Calculated properties

crystal & space group & system & lab value & functional & remark & ionisation energy [eV] \\
\hline
tetradymite-type Sb$_{2}$SeTe$_{2}$ & - & nanosheet, 3 layers & - & revPBE+D3 & - & 4.6 \\
(110) zincblende SiGe surface & - & 5.9 Å film, hydrogen-capped & - & AM05 & - & 4.6 \\
Ga3AlN4 & P3m1 & (11-20) surface, 4.7 Å film & - & AM05 & - & 5.4 \\
InGaAlAs3 & Imm2 & (010) surface, 4.1 Å film & - & PBE0@PBE & - & 6.0 \\
(100) orthorhombic ZrTiO$_{4}$ surface & No. 31 & 7.8 Å film & - & PBEsol & - & 7.4 \\
(100) orthorhombic GaAl$_{2}$As$_{3}$ surface & No. 44 & 6.1 Å film & - & PBE & - & 5.3 \\
KAlF4 & I-4m2 & (100) surface, 7.3 Å film & - & HSE06@PBE & - & 10.9 \\
GaN & - & (110) surface slab, about 8 Å thick, with Al for the outermost Ga & - & PBE & - & 5.3 \\
(010) monoclinic Ca$_{4}$PAsI$_{2}$ surface & No. 12 & 8.7 Å film & - & HSE06@PBE & - & 4.3 \\
HgZn4Se3Te2 & R3m & (11-20) surface, 8.3 Å film & - & PBEsol & - & 5.3 \\
gamma-InSe & No. 160 & nanosheet, 3 layers & - & r²SCAN+D3(BJ) & - & 5.7 \\
(010) orthorhombic HfSnO$_{4}$ surface & No. 65 & 6.9 Å film & - & PBE & - & 7.5 \\
(11$\bar{2}$0) hexagonal PbFCl surface & No. 194 & 6.4 Å film & - & PBE & - & 6.2 \\
(0001) trigonal SnO$_{2}$ surface & No. 154 & 14.6 Å film & SnO2 (P42/mnm): ionisation energy 7.9 eV & PBEsol & - & 7.4 \\
(100) orthorhombic SiSn surface & No. 25 & 6.4 Å film, hydrogen-capped & - & PBE & - & 4.7 \\
(110) zincblende GaSb surface & - & 17.3 Å film & ionisation energy 4.76 eV (single crystal, (110) face, photoelectric threshold) & LDA & - & 4.6 \\
orthorhombic CrGaS$_{2}$Br$_{2}$ & No. 25 & nanosheet, 1 layer & - & LDA & - & 5.9 \\
(11$\bar{2}$0) trigonal Cd$_{2}$SSe surface & No. 156 & 4.2 Å film & - & HSE06@PBE & - & 6.6 \\
(110) zincblende CdSe surface & - & 4.4 Å film & CdSe (phase not stated): ionisation energy 6.62 eV (single crystal, (110) face, 1x1 surface) & MS2 & - & 5.9 \\
In$_{5}$GaSe$_{6}$ & - & nanosheet & - & revPBE & doubtful & 5.9 \\
(100) orthorhombic Ga$_{2}$AsCl surface & No. 31 & 7.9 Å film & - & PBEsol & - & 5.3 \\
(11$\bar{2}$0) trigonal In$_{2}$GaAsSb$_{2}$ surface & No. 156 & 9.0 Å film & - & HSE06 & - & 5.1 \\
BaCd2SbBi & P3m1 & (11-20) surface, 7.4 Å film & - & PBE & - & 3.7 \\
(100) orthorhombic Bi$_{2}$Se$_{3}$ surface & No. 62 & 11.7 Å film & - & HSE06@PBE & - & 5.6 \\